According to PET-OMAD-S (machine-learned potential), AuSn$_{4}$Sb$_{2}$ (C2/m, #12) has an enthalpy of formation of 0.00 eV atom⁻¹.

At the DFT-PBEsol level, Ir$_{3}$Rh$_{3}$Pt$_{2}$Al$_{8}$ (Fmm2, #42) shows an enthalpy of formation of -0.98 eV atom⁻¹.

According to PET-OMAD-S (machine-learned potential), Zr3ZnP (Cmcm) has an enthalpy of formation of -0.72 eV atom⁻¹.

According to WC, Pd2GaS3 (Cm) (remark: doubtful: it includes the strain energy of another functional's geometry) has an enthalpy of formation of -0.44 eV atom⁻¹.

According to BEEF-vdW, BaRh2Ge2 (I4/mmm) (remark: doubtful: it includes the strain energy of another functional's geometry) has an enthalpy of formation of -0.73 eV atom⁻¹.

According to DFT-PBEsol, Y6Al2C (Fm-3m) has an enthalpy of formation of -0.35 eV atom⁻¹.

At the PET-OMAD-S (machine-learned potential) level, Zr$_{2}$Pd$_{2}$InSb (I-42d, #122) shows an enthalpy of formation of -0.74 eV atom⁻¹.

At the DFT-HSE06 level, MgPtIn (I4mm, #107) (remark: doubtful: it includes the strain energy of another functional's geometry) shows an enthalpy of formation of -0.65 eV atom⁻¹.

At the DFT-PBEsol level, Na3CuHg2Ge2S8 (C2) shows an enthalpy of formation of -0.54 eV atom⁻¹.

According to DFT-r2SCAN, Sr$_{2}$IrAuIn$_{4}$ (Amm2, #38) has an enthalpy of formation of -0.58 eV atom⁻¹.

According to BEEF-vdW, Y2Cu2Ga (Immm) (remark: doubtful: it includes the strain energy of another functional's geometry) has an enthalpy of formation of -0.39 eV atom⁻¹.

According to DFT-HSE06, SnS (Cmc21) (remark: doubtful: it includes the strain energy of another functional's geometry) has an enthalpy of formation of -0.44 eV atom⁻¹. When SnS (Pnma) is measured, the formation enthalpy is -100.42 kJ/mol, or -0.52039 eV/atom (298 K).

According to DFT (LDA), KBiSTe (R3m, #160) (remark: doubtful: it includes the strain energy of another functional's geometry) has an enthalpy of formation of -0.80 eV atom⁻¹.

According to DFT-HSE06, Cd$_{4}$HgS$_{3}$Se$_{2}$ (Imm2, #44) has an enthalpy of formation of -0.64 eV atom⁻¹.

According to DFT-r2SCAN, RbIrTe$_{2}$ (R-3m, #166) has an enthalpy of formation of -0.63 eV atom⁻¹.

At the DFT (LDA) level, Pt$_{2}$PdIn$_{4}$ (R-3m, #166) (remark: doubtful: it includes the strain energy of another functional's geometry) shows an enthalpy of formation of -0.36 eV atom⁻¹.